Crystal	Space group	System	Method	Remark	ΔEf [eV]
In2SiO5	P-1, triclinic	neutral O vacancy (V_{O}) (site 9 of 10), 32-atom cell, from the pure elements	r2SCAN+D3(BJ)-ATM	-	5.53
ordered Sc0.5Al0.5N	P4mm, tetragonal	neutral Al vacancy (V_{Al}) (site 1 of 3), 48-atom cell, from the pure elements	DFT (r2SCAN)	-	7.15
SnMgYb	P31m, trigonal	neutral Sn vacancy (V_{Sn}) (next to 3 Mg and 6 Yb), 27-atom cell, from the pure elements	DFT (r2SCAN)	-	3.15
VCl3	P-31m, trigonal	neutral Cu in an interstitial position (Cu_{i}), 24-atom cell, V-rich	DFT (r2SCAN)	doubtful: it includes the strain energy of another functional's geometry	0.28